Calculated properties

* tantalum vanadium sulfide (Ta3V2S8) in #12: SCAN+rVV10 DOS within ~0.4 eV of EF 0.387 states/eV per atom, spin polarisation near the Fermi level -9.94 %, maximum spin magnetic moment on a single atom 2.035 Bohr magnetons
* Ta2WSe4Te2 in #156, iodine dopant on a selenium site (site 2 of 4), 1 in 16: HSE12 (remark: doubtful: the cells may differ in a second way, such as a distortion that only some of them made, so their differences needn't come from the stated change) DOS within ~0.4 eV of EF 0.267 states/eV per atom